Simulation summary

[PBE+D3(BJ)] ordered K₀.₅Rb₁.₅FCl (Pm, #6) (remark: doubtful: the cell and its end members may not have kept one structure): formation energy referenced to the Pma2 phases of Rb₂FCl and K₂FCl = 12.15 meV per atom
[PBE+D3(BJ)] ordered K₁.₅Rb₀.₅FCl (Pm, #6) (remark: doubtful: the cell and its end members may not have kept one structure): formation energy referenced to the Pma2 phases of Rb₂FCl and K₂FCl = -9.660 meV per atom